Calculated properties

Crystal & Space group & Case & Method & Remark & Result \\
\hline
Zn4GeSiO8 & I-4 & -0.75% uniaxial strain along [001] & SevenNet-l3i5+D3(BJ) (machine-learned potential) & - & ΔE vs. the undeformed cell 0.162 meV per atom; uniaxial stress σ (positive in tension) -0.561 GPa \\
CdZn$_2$S$_3$ & No. 146 & ε$_{biax}$ = +2% in the (0001) plane, all other strains zero & Stillinger-Weber (force field) & - & ΔE vs. the undeformed cell 10.22 meV per atom; average in-plane stress (σ$_{xx}$ + σ$_{yy}$)/2 (tensile > 0) 3.659 GPa \\
Al$_2$InGaO$_6$ & No. 146 & +0.8% axial strain in the [11$\bar{2}$0] direction & PBEsol & - & ΔE vs. the undeformed cell 0.532 meV per atom; uniaxial stress σ (positive in tension) 2.441 GPa \\
Al$_3$B$_5$N$_8$ & No. 5 & ε$_{biax}$ = +3% in the (100) plane, all other strains zero & rev-vdW-DF2 & doubtful & ΔE vs. the undeformed cell 34.36 meV per atom \\
GaAl$_2$N$_3$ & No. 8 & +3% axial strain in the [100] direction & PBE & - & ΔE vs. the undeformed cell 8.476 meV per atom; uniaxial stress σ (positive in tension) 8.306 GPa \\
RhSi & P21/c & -1.5% biaxial strain in the (001) plane & PET-OMAD-S (machine-learned potential) & - & ΔE vs. the undeformed cell 6.349 meV per atom; average in-plane stress (σ$_{xx}$ + σ$_{yy}$)/2 (tensile > 0) -5.255 GPa \\
α-SnO & - & biaxial ε$_∥$ = +1.6%, (001) plane & PBE+D3(BJ) & - & ΔE vs. the undeformed cell 4.099 meV per atom; average in-plane stress (σ$_{xx}$ + σ$_{yy}$)/2 (tensile > 0) 2.492 GPa \\
Nb$_2$W$_3$ & No. 69 & biaxial ε$_∥$ = -3%, (001) plane & PET-MAD-S 1.6 (machine-learned potential) & - & ΔE vs. the undeformed cell 33.37 meV per atom; average in-plane stress (σ$_{xx}$ + σ$_{yy}$)/2 (tensile > 0) -11.39 GPa \\
YLuAl2O6 & P-3m1 & -1% biaxial strain in the (0001) plane & MACE-MPA-0 (machine-learned potential) & - & ΔE vs. the undeformed cell 1.562 meV per atom; average in-plane stress (σ$_{xx}$ + σ$_{yy}$)/2 (tensile > 0) -2.156 GPa \\
In3Ga2AlP6 & P3m1 & +2.4% biaxial strain in the (0001) plane & GFN1-xTB (tight binding) & - & ΔE vs. the undeformed cell 10.96 meV per atom; average in-plane stress (σ$_{xx}$ + σ$_{yy}$)/2 (tensile > 0) 2.942 GPa \\
TaWN$_2$ & No. 44 & biaxial ε$_∥$ = +1.5%, (001) plane & PET-MAD-S 1.6 (machine-learned potential) & - & ΔE vs. the undeformed cell 8.289 meV per atom; average in-plane stress (σ$_{xx}$ + σ$_{yy}$)/2 (tensile > 0) 8.269 GPa \\
ordered Hf$_{0.25}$Zr$_{0.75}$O$_2$ & No. 115 & biaxial ε$_∥$ = +1.5%, (001) plane & PBEsol & - & ΔE vs. the undeformed cell 8.455 meV per atom; average in-plane stress (σ$_{xx}$ + σ$_{yy}$)/2 (tensile > 0) 8.262 GPa \\
BaSr$_2$Ru$_3$O$_9$ & No. 123 & -3% [100] uniaxial strain, lateral dimensions fixed & MACE-MPA-0 (machine-learned potential) & - & ΔE vs. the undeformed cell 9.106 meV per atom; uniaxial stress σ (positive in tension) -7.888 GPa \\
HfVSiGe & No. 25 & ε$_{biax}$ = +3.6% in the (001) plane, all other strains zero & PET-MAD-S 1.6 (machine-learned potential) & doubtful: it relaxed to a cell whose proportions differ from the given one's by over 8% & ΔE vs. the undeformed cell 36.91 meV per atom; average in-plane stress (σ$_{xx}$ + σ$_{yy}$)/2 (tensile > 0) 9.580 GPa \\
Mo$_4$Te$_3$ & No. 166 & biaxial ε$_∥$ = +1.6%, (0001) plane & PET-OMAD-S (machine-learned potential) & - & ΔE vs. the undeformed cell 6.210 meV per atom; average in-plane stress (σ$_{xx}$ + σ$_{yy}$)/2 (tensile > 0) 3.323 GPa \\
CdZnSn$_2$O$_6$ & No. 146 & biaxial ε$_∥$ = -2.25%, (10$\bar{1}$0) plane & MACE-MPA-0+D3(BJ) (machine-learned potential) & - & ΔE vs. the undeformed cell 8.531 meV per atom; average in-plane stress (σ$_{xx}$ + σ$_{yy}$)/2 (tensile > 0) -5.040 GPa \\
calcite-type AlBO3 & R-3c & +3% biaxial strain in the (0001) plane & r2SCAN & - & ΔE vs. the undeformed cell 26.62 meV per atom; average in-plane stress (σ$_{xx}$ + σ$_{yy}$)/2 (tensile > 0) 17.09 GPa \\
Fe5CoB6 & Amm2 & +3.6% biaxial strain in the (100) plane & PBE & doubtful & ΔE vs. the undeformed cell 21.09 meV per atom \\
ordered Cd$_{0.5}$Zn$_{0.5}$O & No. 156 & biaxial ε$_∥$ = +2%, (0001) plane & PBEsol & - & ΔE vs. the undeformed cell 4.489 meV per atom; average in-plane stress (σ$_{xx}$ + σ$_{yy}$)/2 (tensile > 0) 2.643 GPa \\
H2TeO4 & P212121 & -1.5% biaxial strain in the (001) plane & MACE-MPA-0+D3(BJ) (machine-learned potential) & - & ΔE vs. the undeformed cell 0.721 meV per atom; average in-plane stress (σ$_{xx}$ + σ$_{yy}$)/2 (tensile > 0) -0.660 GPa \\
Ta2Ru3Co3 & Pmmm & +6.75% shear strain between [010] and [100] & PET-OMat-S (machine-learned potential) & - & ΔE vs. the undeformed cell 30.07 meV per atom; stress in shear 10.60 GPa \\
Hg4S2SeTe & P3m1 & -2% biaxial strain in the (11-20) plane & PBE & - & ΔE vs. the undeformed cell 4.288 meV per atom; average in-plane stress (σ$_{xx}$ + σ$_{yy}$)/2 (tensile > 0) -1.127 GPa \\
Fe$_{13}$Mn$_3$ & No. 123 & biaxial ε$_∥$ = -0.75%, (001) plane & MACE-MPA-0 (machine-learned potential) & - & ΔE vs. the undeformed cell 0.707 meV per atom; average in-plane stress (σ$_{xx}$ + σ$_{yy}$)/2 (tensile > 0) -1.300 GPa \\
GeC & P3m1 & -3% biaxial strain in the (0001) plane & MACE-MPA-0 (machine-learned potential) & - & ΔE vs. the undeformed cell 29.75 meV per atom; average in-plane stress (σ$_{xx}$ + σ$_{yy}$)/2 (tensile > 0) -13.09 GPa \\
Fe$_4$Co & No. 69 & -1.5% axial strain in the [100] direction & PET-OMat-S (machine-learned potential) & - & ΔE vs. the undeformed cell 1.231 meV per atom; uniaxial stress σ (positive in tension) -2.329 GPa \\
Hf4Al2CN & P-3m1 & +1% biaxial strain in the (0001) plane & PET-MAD-S 1.6 (machine-learned potential) & - & ΔE vs. the undeformed cell 3.052 meV per atom; average in-plane stress (σ$_{xx}$ + σ$_{yy}$)/2 (tensile > 0) 2.994 GPa \\
HfZr$_4$C$_2$N$_3$ & No. 8 & biaxial ε$_∥$ = -1.6%, (001) plane & PET-MAD-S 1.6 (machine-learned potential) & - & ΔE vs. the undeformed cell 9.715 meV per atom; average in-plane stress (σ$_{xx}$ + σ$_{yy}$)/2 (tensile > 0) -8.034 GPa \\
InB$_3$P$_4$ & No. 215 & +2.4% axial strain in the [111] direction & GFN1-xTB (tight binding) & - & ΔE vs. the undeformed cell 3.834 meV per atom; uniaxial stress σ (positive in tension) 3.279 GPa \\
Co$_4$B$_3$ & No. 15 & +1.5% axial strain in the [010] direction & PET-OMat-S (machine-learned potential) & - & ΔE vs. the undeformed cell 1.575 meV per atom; uniaxial stress σ (positive in tension) 4.321 GPa \\
corundum-type Ga$_2$O$_3$ & - & ε$_{biax}$ = +1.6% in the (0001) plane, all other strains zero & MACE-MPA-0 (machine-learned potential) & - & ΔE vs. the undeformed cell 7.636 meV per atom; average in-plane stress (σ$_{xx}$ + σ$_{yy}$)/2 (tensile > 0) 7.395 GPa \\
MgZn$_2$O$_3$ & No. 119 & biaxial ε$_∥$ = +1.2%, (001) plane & PBEsol & - & ΔE vs. the undeformed cell 0.984 meV per atom; average in-plane stress (σ$_{xx}$ + σ$_{yy}$)/2 (tensile > 0) 1.099 GPa \\
MgZnBi$_4$O$_{12}$ & No. 6 & biaxial ε$_∥$ = -1.6%, (001) plane & PET-OMat-S+D3(BJ) (machine-learned potential) & - & ΔE vs. the undeformed cell 4.190 meV per atom; average in-plane stress (σ$_{xx}$ + σ$_{yy}$)/2 (tensile > 0) -3.212 GPa \\